Calculated properties

compound	space group	system	method	remark	result
cesium uranyl chloride	No. 12	+4.5% (010) biaxial strain, out-of-plane dimension fixed	M05	-	calculated VBM–CBM gap 5.05 eV
ordered AlP0.5As0.5	No. 123	-	GFN1-xTB (tight binding)	without LO-TO splitting	highest-frequency Γ mode without LO–TO splitting 284 1/cm
ScAuPd4	F-43m	on the lattice of ErAuPd4	DFT-PBEsol	-	longitudinal sound velocity v_l (polycrystalline) 4.400 km/s; aggregate shear-wave velocity V_S 2.280 km/s; θ_D from elastic constants 296.2 K
VBiO3	Pm-3m	-	AM05	not the ground state	magnetic moment per atom 0.00 μB/atom
Co3Pt5	No. 25	-	optB88-vdW	-	magnetic moment per atom 0.89 μB/atom
LiYTi2O6	R3	+0.5% uniaxial strain along [11-20]	DFT-r2SCAN	-	calculated E_g (direct) 3.595 eV
titanite-type CaGe2O5	No. 15	at 12 GPa	DFT-r2SCAN	-	longest Ca–X distance (X = first-shell neighbor) 2.487 Å; ΔV/V_0 -7.272 %
ordered PbCd0.5Hg0.5Se2	No. 121	-	DFT-PBEsol	without LO-TO splitting	highest-frequency Γ mode without LO–TO splitting 165 1/cm
LaAuZnAs2	P3m1	-	PET-OMat-S (machine-learned potential)	-	formation enthalpy -0.69 eV atom⁻¹
IrMn2Al3	No. 123	-	optPBE-vdW	-	calculated VBM–CBM gap 0.00 eV
W8Pt	No. 139	-	EAM (force field)	-	G_VRH 137.1 GPa; Hill-averaged Young's modulus 354.3 GPa; elastic modulus C11 450.5 GPa; elastic modulus C12 204.3 GPa; elastic modulus C13 196.2 GPa; elastic modulus C33 463.2 GPa
AuCuZn2	Pmmn	-1.6% biaxial strain in the (001) plane	DFT-r2SCAN	without LO-TO splitting	highest-frequency Γ mode without LO–TO splitting 211 1/cm